{"formula": "Hf5Ir2Cu3AlSn4", "sg": "P1, triclinic", "case": "temperature: 300", "xc": "scattering in proportion to the density of states in r2SCAN with spin-orbit coupling", "thermopower of the undoped material at room temperature with DOS-proportional scattering [μV/K]": -406}